DFT results

With transition-state theory on rev-vdW-DF2, we obtain for a single Sb adatom on Ru(0001), with a full layer of H in fcc hollows (remark: the same calculation in r2SCAN+rVV10 missed its lab check on barriers; the prefactor is assumed, and may be tenfold off) an adatom hop rate per path along the easy diffusion direction at 25 °C of 0.00021 s⁻¹, an adatom hop rate per path along the easy diffusion direction at 100 °C of 0.53 s⁻¹, an adatom hop rate per path along the easy diffusion direction at 250 °C of 4400 s⁻¹ and an adatom hop rate per path along the easy diffusion direction at 400 °C of 700000 s⁻¹. Calculations on a single Ag adatom on bare RuO2(110) with transition-state theory on RPBE with rev-vdW-DF2's prefactor (remark: the same calculation in r2SCAN+rVV10 missed its lab check on barriers; the search for paths was incomplete; the slab's magnetism may be an artefact) yield an adatom hop rate per path along the easy diffusion direction at 25 °C of 1.2e+11 s⁻¹.